Computed values

α-Al2O3 (space group R-3c), F on O's site next to Zr on Al's site, charge +1, spin 1/2, about C1 symmetry, nucleus: Al with 6 O at 1.83 to 1.98 Å, 3.56 Å from the atom with the most spin; HSE (remark: the isotropic part lacks core polarization); principal ²⁷Al hyperfine value (smallest in size) 11.6 MHz; principal ²⁷Al hyperfine value (middle in size) 11.7 MHz; principal ²⁷Al hyperfine value (largest in size) 14.4 MHz
wurtzite aluminum nitride, pair made of N-site O and Al-site Ti (O_N–Ti_Al), charge +1, spin 1/2, about Cs symmetry, nucleus: Al with 4 N at 1.88 to 1.89 Å, 3.23 Å from the atom with the most spin; HSE (remark: the isotropic part lacks core polarization); principal ²⁷Al hyperfine value (smallest in size) 17.0 MHz; principal ²⁷Al hyperfine value (middle in size) 17.7 MHz; principal ²⁷Al hyperfine value (largest in size) 21.5 MHz